{"formula": "amorphous SiO2 with 4.1 OH per 100 Å² of surface", "case": "reaction [CHO2]* + MoO2Cl2 → Cl* + [CHO2]MoO2Cl at a full inhibitor layer of HCOOH (bound by HCOOH + OH* → CHO2* + H2O; 4.1 per nm²), surface cell area 1.45 nm²", "xc": "HSE06-D3(BJ)//r²SCAN+rVV10", "remark": "not checked against measurements; an unconfirmed saddle; one patch of a glass that a learned potential made; the slab has a lower form", "ETS relative to the separated reactants [eV]": 0.94, "barrier height measured from the adsorbed state [eV]": 1.94}
{"formula": "amorphous Al2O3 with 7.2 OH per 100 Å² of surface", "case": "reaction Mo(CO)6 → Mo(CO)5* + CO at a full inhibitor layer of butylphosphonic acid (bound by BuPO3H2 + OH* → PC4H10O3* + H2O; 5.4 per nm²), less one molecule per cell,, surface cell area 1.11 nm²", "xc": "r²SCAN+rVV10", "remark": "not checked against measurements; from a constrained structure, not a true saddle; one patch of a glass that a learned potential made; the reference layer relaxed to a lower form; the slab has a lower form", "ETS relative to the separated reactants [eV]": 4.25, "barrier height measured from the adsorbed state [eV]": 4.87}
{"formula": "a-SiCN:H (39 at.% H, Si36N22C28H54)", "case": "reaction Si-H + NH3 → Si-NH2 + H2 of one molecule with one Si-H bond, avg. over 3 typical bond sites", "xc": "PBE0-D3(BJ) on r²SCAN+rVV10 geometries", "remark": "barely checked against measurements; the glass is a bond-switching model; probably about 0.2 eV too low, to judge by coupled cluster on molecules; at some sites it includes a lasting rearrangement of the glass", "TS energy (relative to the isolated molecule and bare glass) [eV]": 1.70}
{"formula": "bare TiN(100)", "case": "reaction Mo(NtBu)2(NMe2)2 → Mo(NtBu)2(NMe2)* + NMe2* (Mo(NtBu)2(NMe2)2 = bis(tert-butylimido)bis(dimethylamido)molybdenum) at a full inhibitor layer of trimethoxy(propyl)silane (bound by Si(nPr)(OMe)3 → SiC5H13O2* + CH3O*; 1.7 per nm²), less one molecule per cell,, 1.78 nm² cell", "xc": "r²SCAN+rVV10", "remark": "not checked against measurements; from a constrained structure, not a true saddle", "ETS relative to the separated reactants [eV]": 0.24, "barrier height measured from the adsorbed state [eV]": 1.52, "ΔETS, inhibited minus uninhibited surface, each at its best site [eV]": 3.27}